DFT results

compound & space group & case & functional & remark & result \\
\hline
tetragonal PtNi$_2$Al & I-4m2 & - & vdW-DF-C09 & - & DOS near E$_F$ (about ±0.2 eV) 1.245 states/eV per atom; Fermi-surface average of v$_F$ 2.074 10⁵ m/s; near-E$_F$ spin polarization -15.75 %; maximum local spin moment 0.108 μ_B \\
CrMo3Ru2 & R-3m & - & WC & doubtful & DOS near E$_F$ (about ±0.2 eV) 0.712 states/eV per atom \\
tetragonal Ta$_4$GaSi & I422 & - & DFT-LDA & - & DOS near E$_F$ (about ±0.2 eV) 0.569 states/eV per atom \\
cubic Co$_2$ZnSn & Fm-3m & +2.4% biaxial strain in the (110) plane & DFT (PBEsol) & - & DOS near E$_F$ (about ±0.2 eV) 0.676 states/eV per atom; Fermi-surface average of v$_F$ 2.993 10⁵ m/s; near-E$_F$ spin polarization 28.88 %; maximum local spin moment 0.220 μ_B; E(ε) − E(0) 12.38 meV per atom; average in-plane normal stress (+ tensile, − compressive) 6.186 GPa \\
epsilon-iron & - & +1.5% biaxial strain in the (11-20) plane, other dimensions held & r2SCAN-L & - & DOS near E$_F$ (about ±0.2 eV) 1.325 states/eV per atom; Fermi-surface average of v$_F$ 3.455 10⁵ m/s; E(ε) − E(0) 8.714 meV per atom; average in-plane normal stress (+ tensile, − compressive) 10.21 GPa \\
B19 MoRh & - & +3% shear strain between [100] and [001] & DFT (PBEsol) & - & DOS near E$_F$ (about ±0.2 eV) 0.754 states/eV per atom; Fermi-surface average of v$_F$ 5.057 10⁵ m/s; E(ε) − E(0) 5.342 meV per atom; τ$_{shear}$ 4.026 GPa \\
cubic IrRhZnAl & F-43m & - & DFT-LDA & - & DOS near E$_F$ (about ±0.2 eV) 0.246 states/eV per atom; Fermi-surface average of v$_F$ 9.246 10⁵ m/s; G$_{VRH}$ 116.0 GPa; Young's modulus E in the Hill approximation 298.7 GPa; single-crystal elastic constant C11 363.0 GPa; single-crystal elastic constant C12 169.4 GPa \\
rhombohedral Pd$_2$CuSn$_4$ & R-3m & +5.4% shear strain between [0001] and [1-100] & HSE06 hybrid DFT & - & DOS near E$_F$ (about ±0.2 eV) 0.294 states/eV per atom; E(ε) − E(0) 7.644 meV per atom; τ$_{shear}$ 2.110 GPa \\